DFT results

Q: What does PBE give for a sheet of MoReS3Se (-0.5% biaxial strain in its plane) (remark: doubtful)?
A: The work function is 4.18 eV.

Q: What does LDA give for an isolated sheet of SnTe<sub>2</sub> (tin ditelluride) (remark: doubtful)?
A: The work function is 5.46 eV.